Computed values

At the OFR2 level, Cd(Mg) (12-fold site) in In₂ZnMg₆ in P-62m (on 1 of 18 sublattice sites) shows a DOS within ~0.4 eV of EF of 0.389 states/eV per atom.

At the r²SCAN level, IrNi₂Co in P4/mmm shows a DOS within ~0.4 eV of EF of 0.871 states/eV per atom, a spin polarization around the Fermi energy of -47.45 % and a largest local magnetic moment (spin contribution) of 2.164 μ_B.

According to r2SCAN+rVV10, Fe substituting for Pt (next to 6 Zn) in La2Pt5Zn5 in Pmmm (1 in 10) has a DOS within ~0.4 eV of EF of 0.483 states/eV per atom, a spin polarization around the Fermi energy of -8.34 %, a cell spin magnetic moment of 3.04 μ_B and a largest local magnetic moment (spin contribution) of 3.155 μ_B.

At the optB88-vdW level, C(N) in Ga₂NAs in R3m (on 1 of 7 sublattice sites) (remark: doubtful) shows a DOS within ~0.4 eV of EF of 0.129 states/eV per atom.

According to GGA-PBEsol, Ga₃Zn₇ in P-1 has a DOS within ~0.4 eV of EF of 0.272 states/eV per atom.

At the GGA-PBEsol level, a neutral La vacancy (next to 1 Ge, 2 P and 3 Te) in La4GePTe2 in P2/m (32-atom cell) shows a DOS within ~0.4 eV of EF of 0.290 states/eV per atom.

According to r2SCAN+rVV10, Cu substituting for Ni in Mo2RuNi in P4/mmm (1 in 8) has a DOS within ~0.4 eV of EF of 0.632 states/eV per atom.

According to WC, HgNa₃F₆ in R3 (remark: doubtful: the average over energy may be far from the value at the Fermi level itself, and can even change the other way) has a DOS within ~0.4 eV of EF of 0.549 states/eV per atom.

According to MS-B86bl, V(Co)[0] in AlPdCoSc in F-43m (supercell of 32 atoms) has a DOS within ~0.4 eV of EF of 0.382 states/eV per atom, a spin polarization around the Fermi energy of 29.13 %, a cell spin magnetic moment of 6.043 μ_B and a largest local magnetic moment (spin contribution) of 1.324 μ_B.

At the r²SCAN level, V(Ge)[0] (site 2 of 3) in ordered Sn₀.₅Ge₀.₅ in P-1 (supercell of 24 atoms) shows a DOS within ~0.4 eV of EF of 0.199 states/eV per atom.

According to r2SCAN+SOC, a neutral Al vacancy (5-fold site) in Sr2Ag4ZnAl3 in P-4m2 (40-atom cell) has a DOS within ~0.4 eV of EF of 0.498 states/eV per atom.

According to r²SCAN, Hᵢ[0] in ZnRh₃La₂ in R-3m (supercell of 24 atoms) has a DOS within ~0.4 eV of EF of 0.421 states/eV per atom.

At the HSE06 level, Ta₂YN₄ in Cmcm shows a DOS within ~0.4 eV of EF of 0.105 states/eV per atom.

At the HSE06 level, Mg(Au) in Au₂Ti in I4/mmm (Mg doping level: 25%) (remark: doubtful: the cells may differ in a second way, such as a distortion that only some of them made, so their differences needn't come from the stated change) shows a DOS within ~0.4 eV of EF of 0.290 states/eV per atom, a spin polarization around the Fermi energy of 28.36 %, a cell spin magnetic moment of 2.131 μ_B and a largest local magnetic moment (spin contribution) of 1.255 μ_B.

According to r2SCAN+SOC, Ag substituting for Pd (8-fold site) in YPd3Ga4 in P4/mmm (16.7% Ag) has a DOS within ~0.4 eV of EF of 0.440 states/eV per atom.

At the GGA-PBEsol level, Nb8CuNi3Al12 in R-3m shows a DOS within ~0.4 eV of EF of 0.572 states/eV per atom and a formation energy referenced to the R-3m phases of Nb₂CuAl₃ and Nb₂NiAl₃ of 0.698 meV/atom.

At the GGA-PBEsol level, AlCu₄Ca₂Ge₃ in P-4m2 shows a DOS within ~0.4 eV of EF of 0.385 states/eV per atom.

At the r²SCAN level, Hg substituting for Au in AuNiSb in F-43m (1 in 8) shows a DOS within ~0.4 eV of EF of 0.523 states/eV per atom.

At the PBEsol+SOC level, Ta(Sc) in Ga₄ZrSc in Imm2 (Ta doping level: 25%) shows a DOS within ~0.4 eV of EF of 0.326 states/eV per atom.

At the r2SCAN+D3(BJ) level, Nb(Zr) (site 2 of 2) in MoWZr₂S₈ in Pm (on 1 of 8 sublattice sites) shows a DOS within ~0.4 eV of EF of 0.509 states/eV per atom.

According to r²SCAN, Nb(Ta) in a sheet of TaHf₂SSe₅ (on 1 of 5 sublattice sites) (remark: doubtful: the cells may differ in a second way, such as a distortion that only some of them made, so their differences needn't come from the stated change) has a DOS within ~0.4 eV of EF of 0.296 states/eV per atom.

At the r²SCAN level, Ni(Co) in ZnPtCoMn in F-43m (on 1 of 8 sublattice sites) shows a DOS within ~0.4 eV of EF of 0.560 states/eV per atom, a spin polarization around the Fermi energy of -28.95 %, a cell spin magnetic moment of 39.85 μ_B and a largest local magnetic moment (spin contribution) of 3.695 μ_B.

According to r²SCAN, Nᵢ[0] in AgAu₂Pd₉ in P4/mmm (supercell of 24 atoms) has a DOS within ~0.4 eV of EF of 0.982 states/eV per atom.

According to r2SCAN+D4, Ga₈CuMg₂ in Cmmm has a DOS within ~0.4 eV of EF of 0.336 states/eV per atom.

At the optB86b-vdW level, Al₄Co in I4/mmm shows a DOS within ~0.4 eV of EF of 0.443 states/eV per atom.

According to GGA-PBEsol, V(Ta)[0] (site 1 of 3) in W₆NbTa₅ in Immm (supercell of 24 atoms) has a DOS within ~0.4 eV of EF of 0.809 states/eV per atom.

At the vdW-DF-cx level, ZrScN₂ in P4/mmm (remark: doubtful) shows a DOS within ~0.4 eV of EF of 0.235 states/eV per atom.

At the TASK level, ScCaS₂ in R-3m shows a DOS within ~0.4 eV of EF of 0.408 states/eV per atom.

At the GGA-PBEsol level, Ga substituting for Co (site 1 of 3) in FeCo3B4 in Pm (1 in 12) shows a DOS within ~0.4 eV of EF of 0.461 states/eV per atom, a cell spin magnetic moment of 0.000 μ_B and a largest local magnetic moment (spin contribution) of 0.000 μ_B.

According to TASK, CuNi₆Co in P4/mmm has a DOS within ~0.4 eV of EF of 1.035 states/eV per atom, a spin polarization around the Fermi energy of -74.89 % and a largest local magnetic moment (spin contribution) of 2.099 μ_B.

According to HSE03, Sc substituting for Y in Y2Zn2In in P4/mbm (1 in 12) has a DOS within ~0.4 eV of EF of 0.597 states/eV per atom.

At the HSE12s level, HfY₂P₃ in I4/mmm shows a DOS within ~0.4 eV of EF of 0.232 states/eV per atom.